Task: estimate the r²SCAN result for a neutral vacancy on the platinum sublattice (site 1 of 3) in La$_{2}$ScPt$_{4}$Al$_{3}$ (space group #115) (periodic cell with 30 atoms).
Answer: DOS within ~0.4 eV of E$_{F}$ 0.667 states/eV per atom

Q: What does r²SCAN give for substitutional gallium on the aluminum site (next to 2 Co, 2 Ni and 4 Pt) in CoPt$_{3}$Ni$_{2}$Al$_{6}$ (space group #12) (1 in every 12 substituted) (remark: not the ground state)?
A: The DOS within ~0.4 eV of E$_{F}$ is 0.338 states/eV per atom, the spin polarization ratio near the Fermi energy is -7.34 %, the total spin magnetic moment of the cell is 3.137 μB and the highest spin magnetic moment among all atomic sites is 1.477 μB.

Q: What does r2SCAN+SOC give for substitutional niobium on the hafnium site in Be$_{2}$Hf (space group #191) (1 in every 12 substituted)?
A: The DOS within ~0.4 eV of E$_{F}$ is 0.497 states/eV per atom.

Q: What does TM give for IrPt2Ni3Al6 (space group P4mm)?
A: The DOS within ~0.4 eV of E$_{F}$ is 0.398 states/eV per atom.

Task: estimate the HSE result for Sb substituting for Al (next to 7 Al and 5 Mn) in gamma2-Mn5Al8 (space group R3m) (1 in 16).
Answer: DOS within ~0.4 eV of E$_{F}$ 0.358 states/eV per atom, spin polarization ratio near the Fermi energy -17.70 %, total spin magnetic moment of the cell 32.8 μB and highest spin magnetic moment among all atomic sites 3.674 μB

Task: estimate the HSE result for Ta$_{2}$Mo (space group #164).
Answer: DOS within ~0.4 eV of E$_{F}$ 0.800 states/eV per atom

Q: What does MS-PBEl give for NiLi$_{6}$ (space group #12)?
A: The DOS within ~0.4 eV of E$_{F}$ is 0.440 states/eV per atom.

Q: What does r²SCAN give for B substituting for C (next to 3 Nb and 3 V) in TaNb4VC3 (space group P3m1) (1 in 12)?
A: The DOS within ~0.4 eV of E$_{F}$ is 0.449 states/eV per atom.